Computed values

| Compound | Space group | System | Theory | Remark | Result | experiment |
|---|---|---|---|---|---|---|
| La2HgGeO6 | P4/mmm | - | MACE-MPA-0 (machine-learned potential) | without LO-TO splitting | top zone-centre optical mode 772 cm^-1 | - |
| AlZnInO$_4$ | R3m | fixed ScZnInO$_4$ cell | DFT (PBEsol) | doubtful | directional harmonic mean hole mass ⟨1/m$_h$*⟩⁻¹ 2.021 m_0 | - |
| MnFePt$_2$ | Pmmm | - | DFT (PBE) | not the ground state | cell volume per atom 15 A^3/atom | - |
| ordered Sn$_{0.25}$Si$_{0.75}$ | P3m1 | - | GFN1-xTB (tight binding) | - | modulus of rigidity (Hill average) 31.38 GPa; modulus of elasticity (Hill average) 82.48 GPa; stiffness matrix element C11 117.5 GPa; stiffness matrix element C12 51.01 GPa; stiffness matrix element C13 44.92 GPa; stiffness matrix element C33 152.2 GPa | - |
| NbSiC$_2$ | R3m | under uniaxial strain of +0.75% in the [1$\bar{1}$00] direction | DFT (PBEsol) | - | c 16.54 Å; crystallographic density D$_x$ 4.944 g/cc; mean nearest-neighbour distance 1.956 Å; shortest Nb–X distance (X in the first shell) 2.041 Å; distance from niobium to the furthest atom in its first coordination sphere 2.156 Å; mean strain normal to the load axis -0.181 % | - |
| TiSnSSe$_3$ | P3m1 | - | SevenNet-l3i5+D3(BJ) (machine-learned potential) | - | B$_0$ 37 GPa | - |
| KLaHf$_2$O$_6$ | P4/mmm | at 6 GPa | r2SCAN+D3(BJ)-ATM | - | computed minimum direct band gap 4.239 eV | - |
| HfTiO4 | R-3m | - | r2SCAN meta-GGA | - | computed VBM–CBM gap 1.9 eV | HfTiO4 (orthorhombic, Pbcn): optical gap 3.42 eV (film, annealed, indirect allowed transition, XPS Hf:Ti 0.38:0.62, optical absorption) |